gas-phase abstraction W((CH3)3CN)2(N(CH3)2)2 + H → W((CH3)3CN)2(CH3NCH2)(N(CH3)2) + H2
functional: ωB97X-D3(BJ)
R_C–H (reacting bond in reactant 1): 1.10 Å
MBO(C–H) for the reacting bond in the first reactant: 0.95
q(W) (Hirshfeld, reactant 1): 0.65 e
partial charge on the reacting carbon atom of the first reactant (Hirshfeld): -0.07 e

the gas-phase abstraction Rh(EtCp)(cod) + H → Rh(cyclo[C(CH2CH2)CHCHCHCH])(cod) + H2, cod: 1,5-cyclooctadiene
functional: ωB97X-D3(BJ)
R_C–H (reacting bond in reactant 1): 1.10 Å
MBO(C–H) for the reacting bond in the first reactant: 0.97
q(Rh) (Hirshfeld, reactant 1): 0.35 e
partial charge on the reacting carbon atom of the first reactant (Hirshfeld): -0.12 e

reactant complex of the gas-phase abstraction Rh(EtCp)(chd) + CH3 → Rh(cyclo[C(CH2CH2)CHCHCHCH])(chd) + CH4, doublet; chd: 1,3-cyclohexadiene
functional: ωB97X-D3(BJ)
C–H distance (bond broken in the reaction): 1.10 Å
Mayer bond order of the C–H bond broken in the reaction: 0.96
C–H separation for the bond created by the reaction: 3.31 Å
Mayer bond order (MBO) of the C–H bond created during the reaction: 0.00

gas-phase reaction Co(tmeda)Cl$_{2}$ + OH → Co(CH$_{3}$N(CH$_{2}$)CH$_{2}$CH$_{2}$N(CH$_{3}$)CH$_{3}$)Cl$_{2}$ + H$_{2}$O, tmeda: tetramethylethylenediamine
functional: ωB97X-D3(BJ)
R_C–H (reacting bond in reactant 1): 1.10 Å
MBO(C–H) for the reacting bond in the first reactant: 0.95
q(Co) (Hirshfeld, reactant 1): 0.26 e
partial charge on the reacting carbon atom of the first reactant (Hirshfeld): -0.06 e

product complex for the gas-phase abstraction reaction Ga(C$_{2}$H$_{5}$)$_{3}$ + NH$_{2}$ → Ga(C$_{2}$H$_{4}$)(C$_{2}$H$_{5}$)$_{2}$ + NH$_{3}$, total electron spin 1/2
functional: ωB97X-D3(BJ)
C–H distance (bond broken in the reaction): 2.44 Å
Mayer bond order of the C–H bond broken in the reaction: 0.09
N–H separation for the bond created by the reaction: 1.02 Å
Mayer bond order (MBO) of the N–H bond created during the reaction: 0.94

activated complex in the gas-phase abstraction reaction of Al(C$_{2}$H$_{5}$)$_{3}$ with atomic fluorine that yields Al(CH$_{3}$CH)(C$_{2}$H$_{5}$)$_{2}$ and HF, along the doublet reaction coordinate
functional: ωB97X-D3(BJ)
distance between the C and H atoms of the bond being broken: 3.07 Å
Mayer bond order of the breaking C–H bond: 0.00
F-H distance (forming bond): 0.94 Å
MBO of the forming F–H bond: 0.91

gas-phase abstraction Pt(CH3)2(cod) + F → Pt(cyclo[CH2CH2CHCHCH2CHCHCH])(CH3)2 + HF, cod: 1,5-cyclooctadiene
functional: ωB97X-D3(BJ)
R_C–H (reacting bond in reactant 1): 1.11 Å
MBO(C–H) for the reacting bond in the first reactant: 0.94
q(Pt) (Hirshfeld, reactant 1): 0.36 e
partial charge on the reacting carbon atom of the first reactant (Hirshfeld): -0.07 e

the reactant complex of the gas-phase abstraction In(CH3)3 + Br → In(CH2)(CH3)2 + HBr, doublet
functional: ωB97X-D3(BJ)
C–H distance (bond broken in the reaction): 1.09 Å
Mayer bond order of the C–H bond broken in the reaction: 0.96
Br–H separation for the bond created by the reaction: 3.49 Å
Mayer bond order (MBO) of the Br–H bond created during the reaction: 0.00